Calculated properties

According to rev-vdW-DF2, mercuric chloride (No. 62) has a calculated band-gap energy of 2.65 eV. Experimentally, it has a band gap of 4.4 eV. According to r2SCAN+U, Ca2FeSbO6 (No. 146) has a formation energy from the elements of -2.45 eV/atom. At the DFT-r2SCAN level, SrMnCoSi2 (No. 123) shows a formation energy from the elements of -0.43 eV/atom. At the DFT-HSE06 level, KAgSe (No. 187) shows a calculated smallest valence-to-conduction band separation at the same k-point of 1.09 eV. At the DFT-HSE06 level, Na2LiBO3 (No. 11) shows a calculated band-gap energy of 5.48 eV. At the DFT-r2SCAN level, CsAuGa (No. 121) shows a formation energy from the elements of -0.22 eV/atom. At the DFT-r2SCAN level, LiAgZr2F11 (C2/m) shows a formation energy from the elements of -3.35 eV/atom. At the DFT-PBE level, ScHfAu (No. 216) shows a mass per unit volume of 9.84 g/cm^3, an energy relative to the most stable decomposition products of 376 meV per atom, a cohesion energy of 4.70 eV/atom and a total DOS at the Fermi energy of 1.12 per eV per atom. At the HSE06+D3 level, Th2CTe2 (No. 166) shows a volume per atom of 26.8 A^3/atom. At the r2SCAN+U level, Li2CoO3 (No. 12) shows a site magnetic moment (max.) of 3.22 μB and a magnetization of 1.14 T. At the DFT-HSE06 level, Na2CuInBr6 (R3) shows a calculated band-gap energy of 2.64 eV. According to HSEsol, KSc2InTe4 (No. 12) has a volume per atom of 30.6 A^3/atom. At the DFT-PBE level, La2Ni2O5 (No. 84) shows a formation energy from the elements of -2.26 eV/atom. At the DFT-HSE06 level, Sb4TeSe2 (No. 166) shows a calculated band-gap energy of 0.00 eV. At the DFT-r2SCAN level, PaGeTe (No. 139) shows a volume per atom of 25.2 A^3/atom. According to DFT-r2SCAN, TaReN (P4/nmm) has a G-modulus of 185 GPa and a Young modulus of 473 GPa. At the DFT-r2SCAN level, VMo2C2 (No. 8) shows a G-modulus of 163 GPa and a Young modulus of 405 GPa. According to r2SCAN+D4, AsPH4Cl2 (No. 8) has a magnetization M of 0.00 Bohr magnetons per atom. At the DFT-PBE level, Ta4VSiB2 (No. 140) shows a volume per atom of 13.5 A^3/atom. At the DFT-r2SCAN level, Na4P2O7 (Cm) shows a calculated band-gap energy of 4.46 eV. According to DFT-r2SCAN, thallium(III) oxide (No. 4) has a magnetization M of 0.00 Bohr magnetons per atom. At the DFT-r2SCAN level, rhenium tetrafluoride (No. 12) shows a site magnetic moment (max.) of 1.33 μB, a magnetization of 0.00 T and a min(E_non-FM) − E_FM of -123 meV per magnetic atom. According to r2SCAN with independent particles and G0W0's gap, at long wavelengths, BaSi6ON8 (No. 58) (gap: G0W0, wavelength: 589, thickness: 500) has a static refractive index in the independent-particle approximation of 1.90 and a long-wavelength birefringence in the independent-particle approximation of 0.016. According to DFT-r2SCAN, BaAg2TiS4 (I-42m) has a formation energy from the elements of -1.26 eV/atom.